{"compound": "Ta₃V₃Rh₂", "space_group": "R32", "system": "Va_Rh⁰, calculated in a cell of 32 atoms", "method": "HISS", "electronic DOS in a window of about ±0.4 eV centered on the Fermi energy [states/eV per atom]": 0.513}
{"compound": "RuB₂", "space_group": "Pmmn", "system": "Mo_Ru, sublattice concentration 1/8", "method": "DFT (PBEsol)", "remark": "doubtful: the average over energy may be far from the value at the Fermi level itself, and can even change the other way", "electronic DOS in a window of about ±0.4 eV centered on the Fermi energy [states/eV per atom]": 0.202}
{"compound": "Mg₂Pd₃Cu₃", "space_group": "Pmmm", "system": "Zn_Cu (next to 4 Cu, 4 Mg and 4 Pd), sublattice concentration 1/12", "method": "HSE03", "electronic DOS in a window of about ±0.4 eV centered on the Fermi energy [states/eV per atom]": 0.192}
{"compound": "CsAuC₂(110) surface", "space_group": "P4/mmm", "system": "6.7-Å-thick slab", "method": "hybrid DFT (HSE06)", "calculated lowest direct bandgap [eV]": 3.021}
{"compound": "PbPo(110) surface", "space_group": "Fm-3m", "system": "11.6-Å-thick slab", "method": "hybrid DFT (HSE06)", "calculated lowest direct bandgap [eV]": 0.465}
{"compound": "tetragonal YC2", "space_group": "I4/mmm", "system": "(001) surface, 15.4 Å film", "method": "DFT (LDA)", "remark": "doubtful: it includes the strain energy of another functional's geometry", "surface formation energy [J/m^2]": 1.35}
{"compound": "A15 V₃Au", "system": "Ta_Au, sublattice concentration 1/8", "method": "hybrid DFT (HSE06)", "electronic DOS in a window of about ±0.4 eV centered on the Fermi energy [states/eV per atom]": 0.738}
{"compound": "SrLa₂S₂F₄", "space_group": "I4/mmm", "method": "SevenNet-l3i5 (machine-learned potential)", "Voigt–Reuss–Hill shear modulus [GPa]": 41.88, "E_VRH [GPa]": 108.1, "single-crystal elastic constant C11 [GPa]": 148.5, "single-crystal elastic constant C12 [GPa]": 54.28, "single-crystal elastic constant C13 [GPa]": 59.67, "single-crystal elastic constant C33 [GPa]": 128.3}
{"compound": "Nb2MoGe6", "space_group": "C222", "method": "PBEsol+DMFT", "long-time d-shell moment in the paramagnet (maximum over sites) [Bohr magnetons]": 0.090, "maximum equal-time d-shell moment [Bohr magnetons]": 1.756, "quasi-particle mass in units of the bare band mass": 1.092}
{"compound": "NaFeP", "space_group": "P4/nmm", "method": "DFT (PBEsol)", "lowest optical phonon frequency at Γ (imaginary shown as negative) [cm-1]": 164.3}
{"compound": "Sn₃O₄(100) surface", "space_group": "Pbam", "system": "7.3-Å-thick slab", "method": "DFT (r2SCAN)", "ionization energy [eV]": 5.52}
{"compound": "Pt4PdNi5", "space_group": "P4/mmm", "method": "EAM (force field)", "volume per atom [A^3/atom]": 12.7}